Simulation summary

amorphous InGaZnO4 of low density (5.53 g/cm³), O atom (bonded to 4 In; 3.77 Å from the defect) at an O vacancy (charge +2; the missing O was bonded to 1 In, 2 Ga and 1 Zn; nearest metals Ga at 2.1 Å, Ga at 2.2 Å, In at 2.5 Å, Zn at 2.8 Å and Ga at 3.7 Å)
functional: r²SCAN
remark: such values missed their lab check; a learned potential made the glass
C_Q(¹⁷O): -1.05 MHz
EFG tensor asymmetry: 0.59